Calculated properties

FeSnAl (I4mm, No. 107) / DFT (r2SCAN) / elastic constant C12: 91.26 GPa / elastic constant C13: 105.9 GPa / elastic constant C33: 166.1 GPa / elastic constant C44: 93.98 GPa / highest spin moment of any atom: 1.395 Bohr magnetons / ν_VRH: 0.290